When a (001) slab of TiGeSb [P4/nmm] (Sb-terminated, with Ti beneath) is calculated with DFT-r2SCAN, the outer atoms move out from slab middle (Sb) is -0.11 Å.